Crystal & Symmetry & System & Theory & Difference between the largest and the smallest expansion along the cell's axes, from 300 K to 1600 K, in dynamics under a universal potential [10⁻⁶/K] \\
\hline
Ti$_{3}$Nb$_{2}$Ge$_{3}$ & P6$_{3}$/mcm, No. 193 & temperature: 1600 & PET-MAD & 4.4 \\